| formula | space group | system | theory | remark | result |
|---|---|---|---|---|---|
| TaRuTe4 | Pmn21 | r2SCAN structure, axes a < b < c | HSE06 | without dispersion, so weakly bound layers or chains may lie too far apart | areal ballistic conductance for transport normal to the (111) plane 0.247 ×10¹⁵ S/m² |
| amorphous In-Ga-Zn oxide (In:Ga:Zn = 1:4:1) | - | O atom (bonded to 2 Ga and 1 Zn; 3.23 Å from the defect) at an O vacancy holding one H (charge +1; as H on metal; the missing O was bonded to 1 In and 2 Ga; nearest metals Ga at 1.7 Å, Ga at 1.9 Å, In at 2.2 Å, Ga at 3.4 Å and In at 3.4 Å) | r2SCAN | such values missed their lab check; a learned potential made the glass | ¹⁷O C_Q 5.45 MHz; asymmetry ηQ of the quadrupole coupling tensor 0.39 |
| amorphous HfO2 with 6.7 OH per nm² | - | dimethylbis(methylcyclopentadienyl)hafnium adsorbed on a full inhibitor layer of butanethiol (bound by BuSH + OH* → C4H9S* + H2O; 3.3 per nm²), 1.19 nm² cell, gas at 10 Pa | transition-state theory on rev-vdW-DF2//r²SCAN+rVV10 | not checked against measurements; one patch of a glass that a learned potential made; with estimated vibrations | log10 of the equilibrium fractional coverage of the molecular (non-dissociated) precursor state at 250 °C, ignoring its reactions -8.4 |
| diamond cubic silicon | - | Zn interstitial defect (Zn_{i}), in its lowest form at each charge | DD-r²SCAN | - | isotropic elastic dipole in charge state 0 (positive for lattice expansion) 5.9 eV |
| TiHCl* → TiH* + Cl* on N/Ti-terminated TiN(100) | - | - | rev-vdW-DF2 | - | transition-state Ti–Cl bond length for the bond being broken 3.84 Å; TS imaginary mode frequency with a frozen slab (absolute value) 53 cm^-1; net Bader charge on the adsorbate in the activated complex -0.37 e; ZPE difference between transition state and initial state -0.02 eV |
| dissociative attachment process e + RuOCl4 → O + RuCl4⁻ in the gas phase | - | - | CCSD(T)//ωB97X-D3(BJ) | not checked against measurements; a large triples correction | Eth (thermochemical, 0 K) -0.76 eV |
| zincite (zinc oxide) | - | F–vacancy defect pair (F_{O}–V_{Zn}), charge +1, spin 1, about Cs symmetry, nucleus: Zn with 4 O at 1.94 to 2.01 Å, 2.01 Å from the atom with the most spin, mean of 2 alike, the lower in isotropic coupling's size of 2 such | PBEsol on HSE06 geometries | the isotropic part lacks core polarization | ⁶⁷Zn isotropic hyperfine interaction A_iso -7.27 MHz; ⁶⁷Zn anisotropic hyperfine constant b (A∥ = a + 2b) 1.07 MHz |
| shorted capacitor of wurtzite Al0.67Sc0.33N (0001) on Pt(111) and under Al(111) | - | 8 cation planes thick, ordered alloy with zigzag chains of the rarer cation, fcc Pt and fcc Al strained to fit the film, abrupt single-domain model, polarized toward the top interface | PBEsol on r²SCAN+rVV10 geometries | not checked against measurements | out-of-plane electric field Ez inside the film (negative if antiparallel to P) -4.0 MV/cm |
| clean Si(001)-2×1 | - | reaction Al (second layer) + Si (top layer) → Al (top layer) + Si (second layer) (direct exchange between the top two layers; the two bonded atoms swap places directly, with no adatom or vacancy to help), 2.36 nm² cell | transition-state theory on RPBE//r²SCAN+rVV10 | not checked against measurements | log10(k/s⁻¹) at 400 °C 4.5; log10(k/s⁻¹) at 600 °C 6.6; log10(k/s⁻¹) at 800 °C 7.9; log10(k/s⁻¹) at 1000 °C 8.9 |
| As2Se3 | C2/m | interstitial Ti | r²SCAN+rVV10 | this charge state isn't settled | r_min(Ti–Se), charge state q = -2 2.38 Å |
| gaseous ZnS | - | name: zinc monosulfide | ωB97M-V//ωB97X-D3(BJ) | - | electron affinity (adiabatic) 2.35 eV |
| amorphous SiO2 with 4.1 OH per nm² | - | reaction [C5H9O2]* + Ru(EtCp)2 → EtCp* + [C5H9O2]Ru(EtCp) (Ru(EtCp)2 = bis(ethylcyclopentadienyl)ruthenium) at a full inhibitor layer of pivalic acid (bound by tBuCOOH + OH* → C5H9O2* + H2O; 2.8 per nm²), 1.45 nm² cell | r²SCAN+rVV10 | not checked against measurements; from a constrained structure, not a true saddle; one patch of a glass that a learned potential made; the slab has a lower form | transition-state level, with the zero of energy at the separated reactants 4.06 eV; activation energy from the adsorbed state 4.72 eV |
| the gas-phase dissociation Re(OMe) → Re + OCH3 | - | - | PBE0-D3(BJ)//ωB97X-D3(BJ) | not checked against measurements | BDE at 0 K 2.80 eV |
| atomic H adsorbed on Al/Ni-terminated NiAl(110) precovered with 1.8 Ni(Cp) per nm² | - | 1.64 nm² cell | RPBE//rev-vdW-DF2 | the same calculation in rev-vdW-DF2 missed its lab check on clean surfaces; the clean surface's cell may differ in width | change in E_ads with respect to the pristine surface (positive = less strongly bound) -0.07 eV |
| Sr4Ti3O10 in the Ruddlesden-Popper structure | - | stress-free | LDA | not checked against measurements | energy relative to 3 perovskite SrTiO3 + 1 rock-salt SrO -236.1 meV per formula unit |
| hydrogenated amorphous silicon carbon nitride (SiCN:H) with 39 at.% H (model composition Si36N22C28H54) | - | one He atom, at one cell's bottleneck, in a ring of 12 Si, 5 C and 7 N atoms, centred 1.76 Å from the nearest atom of the undisturbed glass, closest contact He to H 1.93 Å | r²SCAN+rVV10 | the glass is a bond-switching model | jump length across the barrier 7.0 Å; maximum net host-atom displacement Δr_max for the jump 0.1 Å; single-hop migration barrier from the shallower site (coarser settings) 0.43 eV; single-hop migration barrier from the deeper site (coarser settings) 0.46 eV |
| monoclinic zirconia | #14 | C interstitial defect (C_{i}), charge +1, spin 1/2, about C1 symmetry, nucleus: O with 3 Zr at 2.02 to 2.13 Å, 2.56 Å from the atom with the most spin | HSE06 | this charge is never the stable one | principal component of A(¹⁷O) with the smallest absolute value -4.84 MHz; oxygen-17 hyperfine interaction tensor eigenvalue with the middle absolute value -5.29 MHz; oxygen-17 hyperfine interaction tensor eigenvalue farthest from zero -11.9 MHz; core-polarization contribution to the ¹⁷O isotropic hyperfine coupling constant 1.63 MHz |
| ScCp3 adsorbed on bare Cu(111) | - | coverage 1.14 per nm², intact | r²SCAN+rVV10 | this method missed its lab check; partly dissociated, with a bond stretched by over 18% | adsorption energy, negative when adsorption is favourable -1.29 eV |
| Xe + Ba system (two neutral atoms in free space) | - | lowest electronic state found, classical scattering by the repulsive part of the potential, by centre-of-mass energy | scalar-relativistic PBE0 | not checked against measurements | transport cross-section σtr at E = 100 eV 7.08 Å²; transport cross-section σtr at E = 300 eV 4.19 Å²; transport cross-section σtr at E = 1000 eV 2.21 Å²; transport cross-section σtr at E = 3000 eV 1.16 Å² |
| gaseous InMe2(GeH3) | - | name: (germyl)dimethylindium | ωB97M-V//ωB97X-D3(BJ) | - | ΔE for cation relaxation from the neutral equilibrium structure -0.93 eV; anion relaxation energy (E_relaxed − E_neutral geometry) -0.59 eV |
| the aqueous conversion of [Cr(HPO4)(H2O)5]⁺ (octahedral, quartet, ligand bound by 1 phosphoryl O, protonated at phosphoryl O) to [Cr(H2PO4)(OH)(H2O)4]⁺ (octahedral, quartet, ligand bound by 1 phosphoryl O, protonated at phosphoryl O ×2) | - | balanced by liquid water; ligand, in any protonation state: phosphate | ωB97M-V/SMD//B3LYP-D4 with 12 explicit outer waters and a learned potential's vibrations | not checked against measurements; unsure by about 10 kJ/mol | standard free energy change ΔG° at 25 °C 38.0 kJ/mol |
| CaF2-type nickel disilicide | - | S substitutional on Ni (S_{Ni}) | PBEsol | not checked against measurements | isotropic elastic dipole (positive for lattice expansion) 11.2 eV |
| gas-phase reaction As(NMe2) → As + NMe2 | - | - | a collision-limit estimate on PBE0-D3(BJ) | not checked against measurements; a ground state's spin is unsure | upper bound on log10(k∞/s⁻¹) at 200 °C -6.0; upper bound on log10(k∞/s⁻¹) at 300 °C -2.0; upper bound on log10(k∞/s⁻¹) at 400 °C 0.8 |
| the gas-phase reaction ZnMeCl → ZnCl + Me | - | - | r²SCAN-D4//PBE0-D3(BJ) | the same calculation in ωB97M-V missed its lab check | bond dissociation enthalpy (BDE) at 298 K 295.5 kJ/mol |